First-principles data

| crystal | symmetry | method | ε(0) |
|---|---|---|---|
| SrCaMo2O8 | I-4 | PBEsol | 11.1 |
| RbCl3 | R-3m | PBEsol | 7.2 |